{"formula": "gas-phase abstraction by Br from Al(CH3CH(CH3)O)(CH3)2, giving Al(CH3C(CH3)O)(CH3)2 + HBr", "xc": "ωB97M-V//ωB97X-D3(BJ)", "reaction enthalpy at 298 K [kJ/mol]": 27.4, "Gibbs energy of reaction at 100 °C and 1 bar [kJ/mol]": 16.3, "Gibbs energy of reaction at 200 °C and 1 bar [kJ/mol]": 13.0, "Gibbs energy of reaction at 300 °C and 1 bar [kJ/mol]": 9.6, "Gibbs energy of reaction at 400 °C and 1 bar [kJ/mol]": 6.1}
{"formula": "substitutional nitrogen impurity (N_O) in an amorphous oxide of Ga and Zn in the atomic ratio 1:2", "case": "at an O site originally bonded to Ga at 1.85 Å, Zn at 2.01 Å, Zn at 2.01 Å, Zn at 2.10 Å", "xc": "r2SCAN", "remark": "a learned potential made the glass; not checked against measurements, and a related check on crystals missed; one site in one model; may include the glass's own relaxation", "transition level above valence band (+1/-1) [eV]": 0.27}
{"formula": "TaB2", "sg": "P6/mmm", "case": "Zn migration by the vacancy mechanism, on Ta's site, paired with a vacancy of Ta", "xc": "PBEsol on r2SCAN geometries", "remark": "the same calculation in r2SCAN missed its lab check; an upper bound", "activation energy of diffusion at a fixed vacancy concentration [eV]": 5.54}
{"formula": "a-InGaO (In:Ga = 1:2)", "case": "In atom (bonded to 6 O; 3.92 Å from the defect) at an O vacancy holding two H (charge 0; as two H on metals; the missing O was bonded to 2 Ga; nearest metals Ga at 1.7 Å, Ga at 1.9 Å, Ga at 2.6 Å, In at 3.4 Å and In at 3.5 Å)", "xc": "HSE06 on r2SCAN geometries", "remark": "such values missed their lab check, which had only other elements; a learned potential made the glass; includes a lasting rearrangement of the glass", "quadrupole coupling C_Q of ¹¹⁵In [MHz]": -285}
{"formula": "a single Ni adatom on Mg(0001)", "xc": "r2SCAN+rVV10", "remark": "this method missed its lab check on metal adatoms; the adatom is metastable, as it's lower once it enters or rearranges the surface", "adsorption energy from the free atom (negative if bound) [eV]": -2.881}
{"formula": "reaction Ru(cymene)(tmm)* → Ru(cyclo[C(C(CH3)2)CHCHC(CH3)CHCH])(tmm)* + H* on Ru(0001) precovered with 10.1 H per nm²", "case": "1.59 nm² cell, cymene: p-cymene, tmm: trimethylenemethane", "xc": "harmonic transition-state theory on r2SCAN+rVV10//rev-vdW-DF2", "remark": "the same calculation in rev-vdW-DF2 missed its lab check on clean surfaces' barriers; the search may have missed a lower arrangement of the layer; any barrier to entering the layer is left out; may be too fast, as any rise to the separated fragments isn't counted", "log10 of the reaction probability per collision from the gas (300 °C, if the layer doesn't block it)": 0.0}
{"formula": "TiN", "sg": "Fm-3m", "case": "Os migration by the vacancy mechanism, on N's site, paired with a vacancy of N", "xc": "PBEsol on r2SCAN geometries", "remark": "not checked against measurements", "solute-vacancy binding energy (positive if they attract) [eV]": 0.13}
{"formula": "NH3* → NH2* + H* on Rh(111) with 2.5 Me-amd per nm²", "case": "1.57 nm² cell, Me-amd: N,N'-dimethylacetamidinate", "xc": "r2SCAN+rVV10//rev-vdW-DF2", "remark": "the same calculation in rev-vdW-DF2 missed its lab check on clean surfaces' barriers; the slab's lower magnetic state isn't used; the clean surface's cell may differ in width", "energy of the transition state less that on the clean surface, both relative to the gas [eV]": 0.22}
{"formula": "amorphous In-Ga oxide (In:Ga = 1:5)", "case": "O atom (bonded to 3 Ga; 3.14 Å from the defect) at interstitial H (charge +1; as a hydroxyl; nearest metals Ga at 2.3 Å, Ga at 2.5 Å, Ga at 2.6 Å, Ga at 2.7 Å and Ga at 2.9 Å)", "xc": "r2SCAN", "remark": "not checked against measurements; a learned potential made the glass; without the cell's charged background, about 0.2 eV higher per unit of positive charge; with the core hole its sign may differ", "initial-state O 1s binding-energy shift (relative to its element's mean in the defect-free film) [eV]": 0.46, "initial-state O 1s binding-energy shift (relative to the same atom without the defect) [eV]": 0.16}
{"formula": "amorphous multicomponent oxide with In, Ga and Zn cations in a mole ratio of 2:3:1", "case": "O atom (bonded to 1 In, 1 Ga and 1 Zn; 3.42 Å from the defect) at interstitial H (charge -1; as H on metal; nearest metals Ga at 1.7 Å, Zn at 1.7 Å, Ga at 2.5 Å, In at 3.5 Å and In at 3.6 Å)", "xc": "LAK on r2SCAN geometries", "remark": "such values missed their lab check; a learned potential made the glass; usually not the lowest form at this charge; includes a lasting rearrangement of the glass", "quadrupole coupling C_Q of ¹⁷O [MHz]": 5.40}
{"formula": "amorphous multicomponent oxide with In, Ga and Zn cations in a mole ratio of 1:4:1", "case": "Zn atom (bonded to 4 O; 2.98 Å from the defect) at interstitial H (charge -1; as a hydroxyl; nearest metals Ga at 2.4 Å, Zn at 2.5 Å, Ga at 2.8 Å, In at 2.8 Å and Zn at 3.0 Å)", "xc": "LAK on r2SCAN geometries", "remark": "such values missed their lab check; a learned potential made the glass; metals trap two of the electrons, and in HSE06 such forms are almost never as stable as charge +1", "quadrupole coupling C_Q of ⁶⁷Zn [MHz]": -29.9}
{"formula": "amorphous In-Ga-Zn oxide (In:Ga:Zn = 3:1:1)", "case": "O atom (bonded to 3 In and 1 Ga; 3.65 Å from the defect) at interstitial H (charge +1; as a hydroxyl; nearest metals Zn at 2.2 Å, In at 2.4 Å, In at 2.6 Å, Ga at 2.6 Å and In at 2.9 Å)", "xc": "r2SCAN", "remark": "such values missed their lab check; a learned potential made the glass", "quadrupole coupling C_Q of ¹⁷O [MHz]": -3.43, "field-gradient asymmetry η": 0.84}
{"formula": "ferroelectric orthorhombic hafnium oxide", "case": "complex formed by a tantalum atom occupying a hafnium lattice site and a zirconium atom occupying a hafnium lattice site (Ta_{Hf}–Zr_{Hf}), charge -1, spin 1, about C1 symmetry, nucleus: O with 1 Hf at 2.01 Å, 1 Zr at 2.08 Å and 1 Ta at 2.16 Å, 2.16 Å from the atom with the most spin", "xc": "r2SCAN on HSE06 geometries", "remark": "the electron may be partly the host's own", "quadrupole coupling eQVzz/h of ¹⁷O [MHz]": 1.72, "net spin on the atom (in its Voronoi cell) [electrons]": 0.068}
{"formula": "4H-silicon carbide", "case": "complex formed by a phosphorus atom occupying a silicon lattice site and a vanadium atom occupying a silicon lattice site, 4H polytype, charge 0, spin 1, on the quasi-cubic site of Si and the quasi-cubic site of Si, about C1 symmetry, nucleus: Si with 4 C at 1.83 to 1.93 Å, 3.08 Å from the atom with the most spin", "xc": "HSE06", "net spin on the atom (in its Voronoi cell) [electrons]": 0.009, "net s spin on the atom (in its PAW sphere) [electrons]": 0.004, "net p spin on the atom (in its PAW sphere) [electrons]": 0.004, "net d spin on the atom (in its PAW sphere) [electrons]": -0.001}
{"formula": "a-GaZnO (Ga:Zn = 5:1)", "case": "O atom (of those within 4 Å) whose 1s level changes most at an O vacancy (charge 0)", "xc": "r2SCAN with half a core hole", "remark": "such values missed their lab check; a learned potential made the glass; some sites include a lasting rearrangement of the glass", "shift of the centroid of the O K-edge absorption (relative to the same atom without the defect, mean over the 7 sites where it's bonded to 3 Ga) [eV]": -0.13, "shift of the centroid of the O K-edge absorption (relative to the same atom without the defect, mean over the 3 sites where it's bonded to 3 Ga and 1 Zn) [eV]": -0.16}
{"formula": "bare Pnma-NiSi(010) (shortest cell edge along b)", "case": "I atom (bonded to Si, and to 2 Ni of the surface) of intact adsorbed SiI4, coverage 0.89 per nm²", "xc": "RPBE ΔSCF on r2SCAN+rVV10 geometries", "remark": "not checked against measurements; the thin slab distorts; the surface is metastable, as it has a lower form; partly dissociated, with a bond stretched by over 18%; at best metastable, as a reacted form is lower", "core-level I 3d5/2 binding-energy shift (relative to I bonded to Si in gaseous SiI4, after adding the adsorbate-free surface's work function) [eV]": -2.37}